Calculated properties

DD-RSH-CAM+SOC run on SbS2 (space group P21), fixed AsS2 cell finished: calculated band gap = 1.37 eV
GGA-PBEsol run on Hf3ZrTi2Au3Cu3 (space group Cmm2) (remark: doubtful: it relaxed to a cell whose proportions differ from the given one's by over 8%) finished: bulk modulus = 148 GPa
HSE run on BaAu2SnO2Se2 (space group C2) finished: calculated smallest direct gap = 2.665 eV
GGA-PBEsol run on Ba2YTaO6 (space group C2/m) finished: lowest optical phonon at the zone centre (negative if imaginary) = 36.50 cm⁻¹, mean electronic relative permittivity = 4.691, long-wavelength refractive index (mean over directions) = 2.166
HSE run on Zr2Co2Ag (space group Immm) (remark: doubtful: it relaxed to a cell whose proportions differ from the given one's by over 8%) finished: volume = 17.6 Å³/atom
rVV10 run on Hf2SSeTe2 (space group Pm) finished: calculated band gap = 0.00 eV
AM05 run on In4Sn (space group C2/m), (001) plane strained biaxially by +1.5%, remaining dimensions unchanged finished: density of states within about 0.2 eV of the Fermi level = 0.450 states/eV per atom, energy relative to the unstrained cell = 4.231 meV/atom, mean in-plane stress, positive in tension = 1.464 GPa
vdW-DF2 run on Ru2AlP (space group P4/mmm) finished: elastic Debye temperature = 421.5 K
r²SCAN run on ordered Mg0.5Zn0.5Se (space group Pmma) finished: formation energy = -1.05 eV/atom
LDA+U run on KNa2VO4 (space group I-42m), at 5 GPa finished: volume = 12.9 Å³/atom
BLYP run on TaVN2 (space group Pmm2) (remark: doubtful: it includes the strain energy of another functional's geometry) finished: formation energy = -1.23 eV/atom
GGA-PBEsol run on NaLi2GaI4 (space group I4/mmm) finished: formation energy = -1.12 eV/atom
HSE run on In4Ga2P3Sb3 (space group Pmm2) finished: calculated band gap = 0.40 eV
HSE run on Sc3HfTi2P6 (space group C2/m) finished: calculated band gap = 0.00 eV
SCAN+rVV10 run on TiNb3C4 (space group Pm-3m), on the lattice of Nb3CrC4 finished: density of states within about 0.2 eV of the Fermi level = 0.309 states/eV per atom
SevenNet-0 (machine-learned potential) run on InSnSb (space group P3m1), uniaxial [0001] strain of +0.75% finished: lowest optical phonon at the zone centre (negative if imaginary) = 61.33 cm⁻¹
MS-B86bl run on spinel Ni2GeO4, at a pressure of 4 GPa finished: net magnetic moment = 0.57 μB/atom
HSE03 run on WCu2Al (space group P4mm) finished: density of states within about 0.2 eV of the Fermi level = 0.335 states/eV per atom, mean Fermi velocity = 5.591 10⁵ m/s
PET-OMAD-S (machine-learned potential) run on hexagonal Sc3In (space group P63/mmc) (remark: without LO-TO splitting) finished: highest zone-center phonon frequency = 234 cm-1
LDA run on TaRh2 (space group Cmmm) finished: formation energy = -0.61 eV/atom
HSE06+D3 run on Al2S2IBr (space group P1) finished: highest zone-centre vibration of the computed cell = 499.4 cm⁻¹
LDA run on InGa2Al3Sb6 (space group P3m1), +1% equibiaxial strain in (11-20) finished: energy relative to the unstrained cell = 2.023 meV/atom, mean in-plane stress, positive in tension = 1.067 GPa
GGA-PBEsol run on scheelite HfGeO4, +2.4% equibiaxial strain in (001) (remark: without LO-TO splitting) finished: highest zone-center phonon frequency = 731 cm-1
optB88-vdW run on Ba2Zn3 (space group C2/m) finished: density of states within about 0.4 eV of the Fermi level = 0.763 states/eV per atom